First-principles data

a (110)-oriented Co₃Pd₂ surface (space group I4/mmm, no. 139) (3.7 Å thin film) was studied in PBEsol, where its calculated band gap equals 0.0 eV.

Within HSE06@PBE, Sb₂S₃ (space group Pnma, no. 62) is found to have a calculated band gap of 1.7 eV. Measurements on Sb2S3 (Pnma) find a band gap of 1.7 eV (orthorhombic, 300 K).